SrSbAsO₆ (P312, trigonal) was studied in TASK, where its conduction-band effective mass equals 0.56 m_0.

SnMgP₂O₈ (C2/m, monoclinic) ((010) plane strained biaxially by +0.5%) was studied in PBEsol, where its conduction-band effective mass equals 0.55 m_0.

C5RuSe5 (C2/c) was studied in LDA, where its conduction-band effective mass equals 3.07 m_0.

La₂BaO₄ (Cmcm, orthorhombic) (uniaxial strain ∥ [100]: +1.5%, transverse dimensions constant) was studied in r2SCAN, where its conduction-band effective mass equals 0.77 m_0.

Zn₂MgCaSe₄ (Imm2, orthorhombic) was studied in GLLB-SC, where its conduction-band effective mass equals 0.21 m_0.

Within PBEsol+D3, C₁₈H₁₆S₂ (P2₁/c, monoclinic) is found to have a conduction-band effective mass of 2.69 m_0.

AlGaN₂ (Cm, monoclinic) ((100) plane strained biaxially by +0.75%) was studied in PBEsol, where its conduction-band effective mass equals 0.24 m_0.

TaZrScO₆ (P4₂nm, tetragonal) (shear strain of +1.5% between the [001] and [110] directions) was studied in PBEsol (remark: doubtful), where its conduction-band effective mass equals 1.39 m_0.

Within r2SCAN, Mn₃Mg₂S₂Te₃ (R3m, rhombohedral) (remark: doubtful) is found to have a conduction-band effective mass of 5.46 m_0.

RbInI4O12 (C2) (+1% biaxial strain in the (001) plane) was studied in r2SCAN, where its conduction-band effective mass equals 1.59 m_0.

MnPbIn₂Cl₆ (R3̄, rhombohedral) was studied in r2SCAN, where its conduction-band effective mass equals 0.69 m_0.

Within r2SCAN+D3(BJ), C₉H₃F₂NO₂S (C2/c, monoclinic) is found to have a conduction-band effective mass of 5.87 m_0.

V₃Ta₃N₁₀ (Amm2, orthorhombic) was studied in r2SCAN (remark: doubtful), where its conduction-band effective mass equals 0.86 m_0.

VMgO₃ (Cmcm, orthorhombic) ((010) plane strained biaxially by -3%) was studied in PBEsol (remark: doubtful), where its conduction-band effective mass equals 2.34 m_0.

Within r2SCAN, PtRbO₆I (P312, trigonal) (remark: doubtful) is found to have a conduction-band effective mass of 1.98 m_0.

Within N12, AlNa₂H₅ (P4/mmm, tetragonal) is found to have a conduction-band effective mass of 0.46 m_0.

LuOH (R3̄m, rhombohedral) was studied in r2SCAN, where its conduction-band effective mass equals 0.72 m_0.

Within r2SCAN+rVV10, WSe₂ (tungsten diselenide) (P6̄m2, hexagonal) (shear strain of +3.6% between the [112̄0] and [11̄00] directions) (remark: doubtful) is found to have a conduction-band effective mass of 0.54 m_0.

Within r2SCAN, SnFeNbLi (F4̄3m, cubic) is found to have a conduction-band effective mass of 0.43 m_0.

Zr₄N₄AtI₃ (P1̄, triclinic) was studied in SOGGA, where its conduction-band effective mass equals 0.38 m_0.

Within PBEsol, MgCaPH (R3̄m, rhombohedral) ((0001) plane strained biaxially by -1%) is found to have a conduction-band effective mass of 0.50 m_0.

Within r2SCAN+D3(BJ), C₁₆H₁₀ZnN₄O₂ (P1̄, triclinic) (remark: doubtful) is found to have a conduction-band effective mass of 6.34 m_0.

Al₅As₄Sb (I4̄, tetragonal) (uniaxial strain ∥ [001]: +2.25%, transverse dimensions constant) was studied in PBEsol, where its conduction-band effective mass equals 0.32 m_0.

Within HSE06, LiAg2TaSe4 (I-4) (remark: doubtful) is found to have a conduction-band effective mass of 0.75 m_0.

SiCl3 (R-3) was studied in HSE06+D3, where its conduction-band effective mass equals 1.62 m_0.

SrSnTi2O6 (R3) (on the lattice of SrSnHf2O6) was studied in LDA (remark: doubtful), where its conduction-band effective mass equals 3.56 m_0.

Within PBEsol, Li₂Ge₂Te₃ (C2/m, monoclinic) is found to have a conduction-band effective mass of 0.41 m_0.

Within PBEsol, GaB4As3PSb (P1) (+2% biaxial strain in the (100) plane, other dimensions held) is found to have a conduction-band effective mass of 0.30 m_0.

Within rVV10, C₉H₈BrNO (P1̄, triclinic) (remark: doubtful) is found to have a conduction-band effective mass of 2.68 m_0.

Within PBEsol, GeO₂ (germanium dioxide) (I4/m, tetragonal) is found to have a conduction-band effective mass of 0.32 m_0.

C₂H₈N₆NiS₂ (P2₁/c, monoclinic) (under 2 GPa pressure) was studied in MGGAC (remark: doubtful: the result may have an error that comes from the set-up or the analysis), where its conduction-band effective mass equals 3.31 m_0.

Within vdW-DF-C09, Ag₂PbGeO₄ (I222, orthorhombic) (under 8 GPa pressure) is found to have a conduction-band effective mass of 0.70 m_0.